Computed values

KLaO2 (R-3m)
functional: HSE
calculated band gap: 5.23 eV

Ag<sub>2</sub>TmSbS<sub>4</sub> (C2, #5)
functional: r2SCAN+rVV10, at 0 K, by one route
P<sub>s</sub>: 34.0 μC cm⁻²

RhCuO<sub>2</sub> (P6<sub>3</sub>/mmc, #194)
functional: r²SCAN
calculated minimum direct band gap: 1.47 eV

Ga<sub>6</sub>Rh<sub>4</sub>Sr (P-6m2, #187)
functional: r²SCAN
formation enthalpy: -0.59 eV per atom